| Crystal | Case | Method | B 2s share of the extra electron's orbital in the relaxed anion [%] | B 2p share of the extra electron's orbital in the relaxed anion [%] | Cl 3p share of the extra electron's orbital in the relaxed anion [%] | F 2p share of the extra electron's orbital in the relaxed anion [%] | Share of the extra electron's orbital in the relaxed anion that lies outside the free atoms' occupied shells [%] | Root-mean-square radius of the extra electron's orbital in the relaxed anion [Å] |
|---|---|---|---|---|---|---|---|---|
| gaseous BFCl | name: chlorofluoroboron | ωB97M-V//ωB97X-D3(BJ) | 47 | 24 | 17 | 5 | 8 | 1.7 |